O4 Ru1 Y1 (001) surface (P21/c, #14), RuO-terminated, with O beneath by DFT-r2SCAN → occupied surface-state energy relative to the VBM 0.52 eV, azimuthally averaged tensile surface stress 0.9 N/m
F6 Ir1 K1 (11-20) surface (R-3, #148), F-terminated, with F, F and KIr beneath by DFT-r2SCAN → occupied surface-state energy relative to the VBM 0.17 eV, azimuthally averaged tensile surface stress 0.1 N/m
Mg1 P4 (010) surface (P21/c, #14), P-terminated, with P beneath by DFT-r2SCAN → occupied surface-state energy relative to the VBM 0.17 eV, azimuthally averaged tensile surface stress 1.1 N/m
InAlO3 (P63/mmc), (10-11) surface, ending in half a plane of In over 2 O by DFT-r2SCAN → occupied surface-state energy relative to the VBM 0.46 eV, surface LUMO depth below the bulk conduction band minimum 1.00 eV, azimuthally averaged tensile surface stress 0.8 N/m
beta-Zn2V2O7 (C2/m), (021) surface, ending in O over O by DFT-r2SCAN → occupied surface-state energy relative to the VBM 0.11 eV, azimuthally averaged tensile surface stress 0.8 N/m
thortveitite-type Y2Si2O7 (110) surface, terminated by 2 O, with Y beneath by DFT-r2SCAN → occupied surface-state energy relative to the VBM 0.47 eV, surface LUMO depth below the bulk conduction band minimum 0.16 eV, azimuthally averaged tensile surface stress 1.8 N/m
Sc3SbO7 (C2221), (011) surface, ending in 3 O over O by DFT-r2SCAN → occupied surface-state energy relative to the VBM 0.11 eV, surface LUMO depth below the bulk conduction band minimum 0.47 eV, azimuthally averaged tensile surface stress 4.6 N/m
Ba2 O7 V2 (010) surface (P-1, #2), O-terminated, with VO beneath by DFT-r2SCAN → occupied surface-state energy relative to the VBM 0.36 eV, azimuthally averaged tensile surface stress 0.7 N/m
Ge2 Mg1 O5 (001) surface (P-1, #2), terminated by a half-occupied layer of GeO2, with O beneath by DFT-r2SCAN → occupied surface-state energy relative to the VBM 0.36 eV, surface LUMO depth below the bulk conduction band minimum 0.36 eV, azimuthally averaged tensile surface stress 2.1 N/m
Ba3 Fe2 O6 (103) surface (I4/mmm, #139), Ba-terminated, with O beneath by r2SCAN+U → occupied surface-state energy relative to the VBM 0.13 eV, azimuthally averaged tensile surface stress 1.0 N/m
AgCoPtO4 (Imma), (101) surface, ending in half a plane of Co over Ag by r2SCAN+U → occupied surface-state energy relative to the VBM 0.46 eV, surface LUMO depth below the bulk conduction band minimum 0.75 eV, azimuthally averaged tensile surface stress -0.1 N/m
Al1 Ga3 O6 (10-11) surface (R-3, #148), AlO-terminated, with O beneath by DFT-r2SCAN → occupied surface-state energy relative to the VBM 0.32 eV, surface LUMO depth below the bulk conduction band minimum 0.47 eV, azimuthally averaged tensile surface stress -0.3 N/m
Cr5 K1 S8 (010) surface (C2/m, #12), Cr5 K1 S8-terminated, with Cr5 K1 S8 beneath by DFT-r2SCAN → occupied surface-state energy relative to the VBM 0.31 eV, surface LUMO depth below the bulk conduction band minimum 0.40 eV, azimuthally averaged tensile surface stress 0.1 N/m
B1 Mn1 O4 Sr1 (101) surface (Pnma, #62), terminated by O (out of SrO3), with B, SrO2 (out of SrO3) and Sr beneath by r2SCAN+U → occupied surface-state energy relative to the VBM 0.32 eV, azimuthally averaged tensile surface stress 0.2 N/m
ZnCN2 (I-42d), (100) surface, ending in Zn over CN2 by DFT-r2SCAN → occupied surface-state energy relative to the VBM 0.13 eV, surface LUMO depth below the bulk conduction band minimum 0.42 eV, azimuthally averaged tensile surface stress -1.0 N/m
MgCo2(PO4)2 (P21/c), (001) surface, ending in half a plane of Mg over O by r2SCAN+U → occupied surface-state energy relative to the VBM 0.31 eV, surface LUMO depth below the bulk conduction band minimum 0.48 eV, azimuthally averaged tensile surface stress -1.1 N/m